DFT results

| Formula | Space group | System | Functional | Result |
|---|---|---|---|---|
| LuAg₂In | Fm-3m | - | DFT (r2SCAN) | density of states N(E) averaged over approximately E_F ± 0.2 eV 0.325 states/eV per atom; average Fermi velocity 8.091 10⁵ m/s |
| PtMoTe₄ | P-6m2 | biaxially strained by -2% in the (0001) plane | DFT (PBE) | density of states N(E) averaged over approximately E_F ± 0.2 eV 0.405 states/eV per atom |
| AgLiTa₂S₆ | Cmmm | at 3 gigapascals | PET-OMAD-S (machine-learned potential) | volume 19.0 Å^3/atom |
| MgCo₆Ga₆ | P6/mmm | - | PET-OMat-S (machine-learned potential) | E_f -0.20 eV per atom |
| CoNi₂Si₆ | I4/mmm | - | DFT (PBE) | volume 13.1 Å^3/atom |
| ordered PdGe₀.₅Si₀.₅ | Pmn2₁ | biaxially strained by -2% in the (100) plane | DFT (PBEsol) | longest center-to-vertex distance in the Si coordination polyhedron 2.866 Å; (100) out-of-plane strain 3.098 % |
| PbSiCSn | P3m1 | lattice parameters set to GeSiCSn values | DFT (PBE) | density of states N(E) averaged over approximately E_F ± 0.2 eV 0.334 states/eV per atom |
| PtPb₂ | I4/mmm | - | PBE+D3(BJ) | volume 24.1 Å^3/atom |
| ordered In₀.₂Al₀.₈P₀.₅Sb₀.₅ | Cm | uniaxially strained by +4.5% along [010], zero transverse strain | PBE+D3 | hole eff. mass (directional harmonic avg.) 0.342 m_0 |
| ordered In₀.₂₅Al₀.₇₅As | P-43m | - | GLLB-SC | hole eff. mass (directional harmonic avg.) 0.245 m_0 |
| Zr3Si5C8 | P3m1 | +2% uniaxial strain along [0001] | RPBE | calculated band gap 0.81 eV |
| HfWSi₄ | F222 | - | DFT (PBE) | density of states N(E) averaged over approximately E_F ± 0.2 eV 0.283 states/eV per atom |
| Ag₂Cu₃NiSn₂ | Pm | - | DFT (PBE) | cell parameter a 4.857 Å; lattice constant b 4.466 Å; c 5.884 Å; D_calc 9.140 g/cc; ⟨d_NN⟩ 2.694 Å; β (conventional cell) 90.02 degrees |
| ordered In₀.₂₅Sc₀.₂₅Al₀.₅N | Cm | - | vdW-DF2 | hole eff. mass (directional harmonic avg.) 1.367 m_0 |
| ordered Ge₀.₅SiSn₀.₅C | Cm | -3% [001] uniaxial strain | PET-OMAD-S (machine-learned potential) | volume 14.9 Å^3/atom |
| Pb₂SnTiO₆ | P4mm | - | hybrid DFT (HSE06) | calculated band gap 3.23 eV |